Calculated properties

| crystal | space group | system | theory | remark | result |
|---|---|---|---|---|---|
| monoclinic BiCaBS4 | C2/m | - | hybrid DFT (HSE06) | - | calculated electronic band gap of a single layer 3.08 eV |
| Na2Zr(OH)6 | P-3 | - | r2SCAN+rVV10 | - | calculated electronic band gap of a single layer 5.03 eV |
| IrSbSe4 | C2/m | - | hybrid DFT (HSE06) | - | calculated electronic band gap of a single layer 1.32 eV |
| rhombohedral GdH2Cl | R-3m | - | hybrid DFT (HSE06) | - | calculated electronic band gap of a single layer 2.55 eV |
| orthorhombic C2H7NaO4S2 | Pna21 | - | r2SCAN+rVV10 | - | calculated electronic band gap of a single layer 4.84 eV |
| monoclinic ThAg2Br8 | C2/m | - | hybrid DFT (HSE06) | - | calculated electronic band gap of a single layer 2.80 eV |
| monoclinic C8H5CuN2O2 | P21/c | - | hybrid DFT (HSE06) | - | calculated electronic band gap of a single layer 2.05 eV |
| triclinic C24H20N2O10Pb2 | P-1 | - | hybrid DFT (HSE06) | - | calculated electronic band gap of a single layer 4.74 eV |
| Ta2NbSe2S4 | Cm | - | hybrid DFT (HSE06) | - | calculated electronic band gap of a single layer 0.50 eV |
| orthorhombic CrInS3 | Cmc21 | - | hybrid DFT (HSE06) | - | calculated electronic band gap of a single layer 2.33 eV |
| monoclinic PtS2O8 | P21/c | - | r2SCAN+rVV10 | - | calculated electronic band gap of a single layer 0.33 eV; calculated single-layer minimum direct Eg (same spin channel) 0.40 eV; calculated single-layer band gap including spin-orbit interaction 0.25 eV |
| orthorhombic VOBr2 | Immm | - | hybrid DFT (HSE06) | - | calculated electronic band gap of a single layer 1.03 eV |
| monoclinic Pt2CoSe6 | C2/m | - | r2SCAN+rVV10 | - | calculated electronic band gap of a single layer 0.00 eV |
| rhombohedral Pt3PdS8 | R-3m | - | hybrid DFT (HSE06) | - | calculated electronic band gap of a single layer 1.99 eV |
| orthorhombic AlHS | Pnnm | - | hybrid DFT (HSE06) | - | calculated electronic band gap of a single layer 4.94 eV |
| MgPTe3 | C2/m | - | hybrid DFT (HSE06) | - | calculated electronic band gap of a single layer 1.68 eV |
| monoclinic Mn3F8 | Cc | - | hybrid DFT (HSE06) | - | calculated electronic band gap of a single layer 2.74 eV |
| C30H28Co2N6O10 | P-1 | - | r2SCAN+rVV10 | - | calculated electronic band gap of a single layer 1.92 eV; calculated minimum direct band gap of the monolayer 1.92 eV |
| orthorhombic Ti2CBi | Pmmn | - | r2SCAN+rVV10 | - | calculated electronic band gap of a single layer 0.00 eV |
| monoclinic BiSb3Te3S3 | Cm | - | hybrid DFT (HSE06) | - | calculated electronic band gap of a single layer 1.29 eV |
| tetragonal HoTbO2Br2 | P4mm | - | hybrid DFT (HSE06) | 4f levels left out | calculated electronic band gap of a single layer 5.96 eV |
| C6H4KNO3 | P21/c | - | hybrid DFT (HSE06) | - | calculated electronic band gap of a single layer 2.65 eV |
| hexagonal NbSe2 | P63/mmc | layer: kind 2 of 2 | r2SCAN+rVV10 | - | calculated electronic band gap of a single layer 0.37 eV; calculated minimum direct band gap of the monolayer 0.50 eV |
| GaSBr | Pca21 | - | hybrid DFT (HSE06) | - | calculated electronic band gap of a single layer 4.33 eV |